Crystal & Case & Method & Electronic density of states near the Fermi level (within about 0.2 eV) [states/eV per atom] & Average band velocity magnitude at E$_F$ [10⁵ m/s] \\
\hline
fluorite-type NiSi$_2$ & pressurized to 1.5 GPa & r2SCAN & 0.270 & 6.628 \\